First-principles data

r²SCAN run on AlTaO4 in I41md finished: second-order elastic constant C11 = 470 GPa, second-order elastic constant C12 = 52.4 GPa, second-order elastic constant C13 = 156 GPa, second-order elastic constant C33 = 503 GPa, second-order elastic constant C44 = 136 GPa, second-order elastic constant C66 = 64.4 GPa
r²SCAN run on otavite (CdCO3) in R-3c, evaluated at temperature T = 600 K finished: 50% thermal conductivity accumulation frequency = 63 cm⁻¹, 90% thermal conductivity accumulation frequency = 176 cm⁻¹
r2SCAN and r2SCAN+rVV10 run on InSbSe in Cm finished: εs = 17.9
r2SCAN+rVV10 and r2SCAN run on CaAg2SiSe4 in I222 finished: frequency of the most intense IR-active phonon = 404 cm⁻¹, intensity of the strongest IR band = 395 km/mol, infrared intensity sum = 1935 km/mol, highest polar LO phonon frequency = 425 cm⁻¹
r²SCAN run on Ti2Bi in I4/mmm finished: αV/3 at 300 K = 7.7 ppm/K, direction-averaged linear thermal expansivity at 300 K from a full quasi-harmonic calculation = 8.2 ppm/K, electronic contribution to the thermal expansion coefficient = -0.3 ppm/K, mean Gruneisen coefficient γ(300 K) = 0.90, isochoric temperature derivative of pressure at 300 K = 1.7 MPa/K, ZPE-induced relative change in equilibrium volume = 0.30 % of volume
HSE06+SOC run on Hg3Te2Br2 in I213, p-type transport finished: Seebeck coefficient (1e+18 cm⁻³ doping, 900 K) = 822 μV K⁻¹, Seebeck coefficient (1e+19 cm⁻³ doping, 900 K) = 624 μV K⁻¹, Seebeck coefficient (1e+20 cm⁻³ doping, 900 K) = 425 μV K⁻¹, Seebeck coefficient (1e+21 cm⁻³ doping, 900 K) = 226 μV K⁻¹
r²SCAN run on BaPtO3 in P63mc, evaluated at temperature T = 300 K finished: median vg of heat-carrying phonons along the κ_max direction = 4.8 km/s, median relaxation time of heat-carrying phonons along the highest-κ direction = 5.0 ps
r2SCAN+SOC run on LaYZn2As2O2 in P4mm, holes (remark: The undoped crystal's own electrons and holes change the coefficient by 10 μV/K or more up to 10¹⁸ per cm³ at 900 K, and the second set's often at heavier doping and lower temperature too. Those values hang on the gap, and on giving electrons and holes the same relaxation time. r2SCAN usually makes a gap too narrow. HSE06 gives these bands a gap of 1.48 eV) finished: Seebeck coefficient (1e+18 cm⁻³ doping, 300 K) = 466 μV K⁻¹, Seebeck coefficient (1e+19 cm⁻³ doping, 300 K) = 281 μV K⁻¹, Seebeck coefficient (1e+20 cm⁻³ doping, 300 K) = 149 μV K⁻¹, Seebeck coefficient (1e+21 cm⁻³ doping, 300 K) = 49 μV K⁻¹
r2SCAN+SOC run on BaSi6N8 in Imm2, p-type transport finished: (S²σ/τ)_max at T = 300 K = 20 ×10¹⁰ W/(m K² s), (S²σ/τ)_max at T = 600 K = 35 ×10¹⁰ W/(m K² s), (S²σ/τ)_max at T = 900 K = 39 ×10¹⁰ W/(m K² s)
r²SCAN run on Ba(BF4)2 in R-3m finished: frequency of the most intense IR-active phonon = 1014 cm⁻¹, intensity of the strongest IR band = 2333 km/mol, infrared intensity sum = 4363 km/mol, highest polar LO phonon frequency = 1233 cm⁻¹
r2SCAN+rVV10 run on CsLuSe2 in R-3m, evaluated at temperature T = 600 K finished: frequency ω at which the normalized cumulative κL of 100 nm grains reaches 50% = 49 cm⁻¹, frequency ω at which the normalized cumulative κL of 100 nm grains reaches 90% = 104 cm⁻¹
HSE run on Be2GeSiP4 in I-4 finished: ion-clamped dielectric constant = 8.74, refractive index = 2.96, optical anisotropy Δn = 0.007, electronic zero-frequency reflectivity R(0) = 0.244, electronic polarisability = 23.5 Å³ per formula unit
r²SCAN run on Eu(CH3ON)2(HCO2)3 in C2 finished: isochoric specific heat capacity (298 K) = 0.806 J/(g K)
HSE06+SOC run on Ca2(SO3)(SO4) in P-1, electron carriers finished: Seebeck coefficient (1e+18 cm⁻³ doping, 300 K) = -644 μV K⁻¹, Seebeck coefficient (1e+19 cm⁻³ doping, 300 K) = -446 μV K⁻¹, Seebeck coefficient (1e+20 cm⁻³ doping, 300 K) = -254 μV K⁻¹, Seebeck coefficient (1e+21 cm⁻³ doping, 300 K) = -88 μV K⁻¹
r²SCAN run on LiMgN in Pnma finished: vibrational contribution to the free energy at 50 K = 75 meV/atom, vibrational contribution to the free energy at 100 K = 75 meV/atom, vibrational contribution to the free energy at 200 K = 70 meV/atom, vibrational contribution to the free energy at 298 K = 59 meV/atom, vibrational contribution to the free energy at 600 K = -9 meV/atom, vibrational contribution to the free energy at 1000 K = -155 meV/atom
r2SCAN+rVV10 run on Ag2CdGeTeSe3 in Cm (remark: without LO-TO splitting) finished: maximum zone-center phonon frequency (no LO-TO splitting) = 267 cm⁻¹
r²SCAN run on MgCd3O4 in Cmmm finished: formation enthalpy = -1.62 eV atom⁻¹
r²SCAN run on SnB5O7F3 in Cmc21 finished: high-frequency edge of the phonon DOS = 1502 cm⁻¹, highest longitudinal-optic mode frequency at the Brillouin zone centre = 1484 cm⁻¹, mean vibrational frequency = 605 cm⁻¹, Debye temperature from the mean phonon frequency = 1161 K, largest phonon band gap = 88 cm⁻¹, vibrational zero-point energy = 112.5 meV/atom
r2SCAN+rVV10 run on MgMnSe2 in P-4m2, evaluated at temperature T = 300 K finished: third-order force as a percentage of the second-order force for classical thermal displacements = 23, percentage contribution of four-phonon processes to the scattering of heat-carrying phonons = 21, Wigner coherence term as a percentage of total κL = 0.00
r²SCAN run on Pb4ScSb3O13 in R3m finished: E_hull = 0.0 meV/atom, cohesive energy = 4.66 eV atom⁻¹, mass per unit volume = 8.10 g/cm^3, heat of formation with spin-orbit effects included = -1.746 eV atom⁻¹
r2SCAN+rVV10 run on SO3 in P21/c finished: isochoric specific heat capacity (298 K) = 0.769 J/(g K)
r²SCAN run on inverse perovskite Sc3InN finished: mean CLTE (1000 K) = 10.2 ppm/K, mean CLTE (1300 K) = 10.4 ppm/K
HSE06+SOC run on Rb2ZnI4 in P21/m, electron carriers finished: (S²σ/τ)_max at T = 300 K = 3.5 ×10¹⁰ W/(m K² s), (S²σ/τ)_max at T = 600 K = 9.9 ×10¹⁰ W/(m K² s), (S²σ/τ)_max at T = 900 K = 16 ×10¹⁰ W/(m K² s)
r2SCAN+SOC run on Ag2CdSnS4 in Pm, p-type transport (remark: The undoped crystal's own electrons and holes change the coefficient by 10 μV/K or more up to 10²⁰ per cm³ at 300 K, up to 10²⁰ at 600 K and up to 10²⁰ at 900 K, and the second set's often at heavier doping and lower temperature too. Those values, of which some even have their sign reversed, hang on the gap, and on giving electrons and holes the same relaxation time. r2SCAN can close a real gap. HSE06 gives these bands a gap of 0.41 eV) finished: (S²σ/τ)_max at T = 300 K = 5.0 ×10¹⁰ W/(m K² s), (S²σ/τ)_max at T = 600 K = 15 ×10¹⁰ W/(m K² s), (S²σ/τ)_max at T = 900 K = 26 ×10¹⁰ W/(m K² s)